Computed values

When Br5 Cu1 Ge1 K2 in Cmc2_1 is calculated with r2SCAN+rVV10, the Ge NQCC (absolute value) is 18.2 MHz and the position of the highest-frequency peak in the germanium NQR spectrum is 3.02 MHz.
We ran r2SCAN+U on Fe5 K17 O16 in Cm and found that its K_0 is 46 GPa.
When B6 Mn23 in Fm-3m is calculated with DFT (r2SCAN), the mean atomic volume is 11.2 Å³ per atom.
We ran DFT (r2SCAN) on Y2NbMnSi2 in P-4m2 (remark: metallic, and in good metals electrons carry most of the heat) and found that its bulk/shear modulus ratio is 1.68, its longitudinal acoustic velocity is 5.67 km s⁻¹, its speed of sound (transverse waves) is 3.26 km s⁻¹, its v_m is 3.62 km s⁻¹, its Θ_D is 397 K and its minimal lattice thermal conductivity (k_min) is 0.92 W/m-K.
When SrCaZnSi3 in Fmmm is calculated with DFT (r2SCAN), the minimum Si–Si interatomic distance is 2.33 Å, the closest Zn–Si contact distance is 2.35 Å, the closest Ca–Si contact distance is 3.21 Å and the closest Sr–Zn contact distance is 3.28 Å.
When VOF3 (vanadium oxytrifluoride) in Cm is calculated with r2SCAN+rVV10 shifted to the HSE06 gap, the refractive index (589 nm, 37° from c) is 1.80, the refractive index along the b axis at 589 nm is 1.89 and the n (λ = 589 nm, E at 34° to a) is 1.99.
When Ag2 Au3 Ca2 in C2/m is calculated with DFT (r2SCAN), the optical dielectric constant (real part, 633 nm) is -12 and the optical dielectric constant (imaginary part, 633 nm) is 11.
We ran DFT (r2SCAN) on Fe1 Rh1 Ti2 in P4/mmm and found that its imaginary part of the dielectric constant due to interband transitions at 3 eV is 21 and its imaginary part of the dielectric constant due to interband transitions at 5 eV is 11.